{"compound": "NiSi2", "space_group": "Fm-3m", "system": "Mo diffusing by the vacancy mechanism, substitutional on the Ni site, paired with a Ni vacancy, chemical potentials limited by the elemental phases or spontaneous vacancy formation, competing compounds neglected", "method": "RPBE on r2SCAN geometries", "remark": "the same calculation in r2SCAN missed its lab check; an upper bound; diffusion in real samples may be far faster", "Ni-rich activation energy for diffusion via equilibrium vacancies [eV]": 4.66, "Si-rich activation energy for diffusion via equilibrium vacancies [eV]": 3.72}